{"formula": "wurtzite cadmium selenide", "xc": "vdW-DF-C09", "theoretical Eg (direct) [eV]": 0.659, "measured": "band gap 1.7 eV (hexagonal)"}
{"formula": "Be2MgN2", "sg": "P-3m1", "case": "pressure: 3 GPa", "xc": "AM05", "theoretical Eg (direct) [eV]": 5.252}
{"formula": "ZB gallium arsenide", "case": "-1% biaxial strain parallel to (001)", "xc": "GW (G0W0@PBE)", "theoretical Eg (direct) [eV]": 1.400, "measured": "unstrained GaAs (sphalerite, F-43m): band gap 1.43 eV (at Γ)"}
{"formula": "AlAsInP", "sg": "Pmm2", "case": "-0.5% biaxial strain parallel to (001)", "xc": "HSE06@PBE", "theoretical Eg (direct) [eV]": 1.840}
{"formula": "ordered Cd0.5Zn0.5S", "sg": "P3m1", "xc": "HSE06", "theoretical Eg (direct) [eV]": 2.568}
{"formula": "B1 magnesium selenide", "case": "pressure: 6 GPa", "xc": "PW91", "theoretical Eg (direct) [eV]": 3.007, "measured": "MgSe (zinc blende, F-43m) at ambient pressure: band gap 4.05 eV (300 K)"}
{"formula": "CaCN2 (calcium cyanamide)", "sg": "R-3m", "xc": "HSE06@PBE", "theoretical Eg (direct) [eV]": 5.629}
{"formula": "C2HfSi", "sg": "R3m", "case": "-0.5% biaxial strain parallel to (0001)", "xc": "LDA", "theoretical Eg (direct) [eV]": 1.150}